We ran r2SCAN meta-GGA on the Ru-O pair (Ru on Co's site and interstitial O) in Co (Fm-3m) (108-site supercell, 3.07 Å apart, sharing 3 host neighbours, O beside 6 Co, parallel moments) and found that its shortest O-Co interatomic distance is 1.93 Å.